DFT results

triclinic C6H5K2NaO7 [P-1], (001) face, terminated by H over O, from the bulk band edges
functional: HSE06
ionization energy: 6.25 eV